According to HSE06 on r2SCAN geometries, a Ga atom (bonded to 4 O; 3.13 Å from the defect) at interstitial H (charge -1; as a hydroxyl; nearest metals Zn at 2.3 Å, Ga at 2.5 Å, In at 2.7 Å, In at 3.0 Å and Ga at 3.1 Å) in amorphous In-Ga-Zn-O (In:Ga:Zn = 2:3:1) (remark: such values missed their lab check; a learned potential made the glass; it may ionize in a larger cell; metals trap two of the electrons, and in HSE06 such forms are almost never as stable as charge +1; includes a lasting rearrangement of the glass) has a quadrupole coupling C_Q of ⁷¹Ga of 23.2 MHz. According to HSE06 on r2SCAN geometries, a Ga atom (bonded to 4 O; 3.17 Å from the defect) at interstitial H (charge -1; as a hydroxyl; nearest metals Ga at 2.5 Å, Zn at 2.5 Å, Zn at 2.5 Å, Ga at 3.0 Å and Ga at 3.0 Å) in amorphous Ga-Zn oxide (Ga:Zn = 2:1) (remark: such values missed their lab check; a learned potential made the glass; metals trap two of the electrons; includes a lasting rearrangement of the glass) has a quadrupole coupling C_Q of ⁷¹Ga of 34.1 MHz. According to r2SCAN, a Ga atom (bonded to 4 O; 3.05 Å from the defect) at an O vacancy with one H 3.2 Å away (charge -1; as H on metal; the missing O was bonded to 3 Ga; the metals nearest to the vacant site are Ga at 1.6 Å, In at 1.8 Å, Ga at 2.1 Å, Ga at 3.1 Å and Ga at 3.4 Å) in amorphous indium gallium oxide with an atomic In:Ga ratio of 1:5 (remark: such values missed their lab check; a learned potential made the glass; metals trap two of the electrons, and in HSE06 such forms are almost never as stable as charge +1) has a quadrupole coupling C_Q of ⁷¹Ga of -24.1 MHz and a field-gradient asymmetry η of 0.88. At the HSE06 on r2SCAN geometries level, a Ga atom (bonded to 6 O; 3.48 Å from the defect) at an O vacancy (charge 0; the missing O was bonded to 3 Ga; nearest metals Ga at 1.5 Å, Ga at 1.6 Å, Ga at 2.1 Å, Ga at 3.2 Å and Ga at 3.4 Å) in amorphous Ga2O3 (remark: such values missed their lab check; a learned potential made the glass) shows a quadrupole coupling C_Q of ⁷¹Ga of -13.9 MHz. According to HSE06 on r2SCAN geometries, a Ga atom (bonded to 4 O; 3.28 Å from the defect) at an O vacancy (charge 0; the missing O was bonded to 1 Ga and 2 Zn; nearest metals Ga at 1.5 Å, Zn at 1.8 Å, Zn at 2.1 Å, Ga at 2.8 Å and Ga at 3.3 Å) in amorphous gallium zinc oxide with an atomic Ga:Zn ratio of 1:1 (remark: such values missed their lab check; a learned potential made the glass; the sign means little, as η is near 1) has a quadrupole coupling C_Q of ⁷¹Ga of -11.9 MHz. At the r2SCAN level, a Ga atom (with a share of the trapped electrons; neighbours O at 1.87, 1.88 and 1.92 Å; nearest metal Ga at 2.39 Å; 1.69 Å from the defect) at an O vacancy (charge 0; the missing O was bonded to 2 Ga and 1 Zn; nearest metals Ga at 1.7 Å, Ga at 1.7 Å, Zn at 2.8 Å, Ga at 3.2 Å and Ga at 3.3 Å) in amorphous In-Ga-Zn-O (In:Ga:Zn = 1:3:2) (remark: such values missed their lab check; a learned potential made the glass) shows a quadrupole coupling C_Q of ⁷¹Ga of -22.0 MHz and a field-gradient asymmetry η of 0.07. At the HSE06 on r2SCAN geometries level, a Ga atom (bonded to 4 O; 2.85 Å from the defect) at interstitial H (charge -1; as H on metal; nearest metals Ga at 1.5 Å, Ga at 2.5 Å, Ga at 2.8 Å, Ga at 2.9 Å and Ga at 2.9 Å) in amorphous Ga-Zn oxide (Ga:Zn = 5:1) (remark: such values missed their lab check; a learned potential made the glass; usually not the lowest form at this charge; includes a lasting rearrangement of the glass) shows a quadrupole coupling C_Q of ⁷¹Ga of -22.9 MHz. According to r2SCAN, a Ga atom (bonded to 5 O; 2.55 Å from the defect) at interstitial H (charge +1; as a hydroxyl; nearest metals Zn at 2.5 Å, Ga at 2.6 Å, In at 2.6 Å, Ga at 2.8 Å and Ga at 2.8 Å) in amorphous In-Ga-Zn-O (In:Ga:Zn = 1:4:1) (remark: such values missed their lab check; a learned potential made the glass; includes a lasting rearrangement of the glass) has a quadrupole coupling C_Q of ⁷¹Ga of 25.1 MHz and a field-gradient asymmetry η of 0.66.